First-principles data

Within rev-vdW-DF2, solid C12H32N4Si (SMILES CC(C)N[Si](NC(C)C)(NC(C)C)NC(C)C) (molecular crystal, space group C2, 1 formula unit per primitive cell) is found to have an average Si-N bond distance of 1.731 Å, a closest approach of nitrogen and hydrogen atoms in different molecules of 2.45 Å, a closest approach of hydrogen atoms in different molecules of 2.23 Å and a closest approach of carbon and hydrogen atoms in different molecules of 2.85 Å.